We ran PBEsol ΔSCF on r²SCAN+rVV10 geometries on an O atom (bonded to C, and to W of the surface) of intact adsorbed Mo(CO)6 on pristine W(110) (areal coverage of 0.88 per square nanometer) (remark: not checked against measurements; at best metastable, as a reacted form is lower) and found that its core-level shift (CLS) of O 1s, after addition of the surface's pre-adsorption work function, with respect to O bound to C in the free hexacarbonylmolybdenum(0) molecule is -4.08 eV.
We ran r²SCAN+rVV10 on the reaction MoO2Cl2 → MoO2Cl* + Cl* (dissociative adsorption) on bare Ge(100) with asymmetric dimers in a p(2×2) arrangement (1.28 nm² slab cell) and found that its bond distance of the new Mo-Ge bond in the product state is 2.55 Å and its bond distance of the new Cl-Ge bond in the product state is 2.18 Å.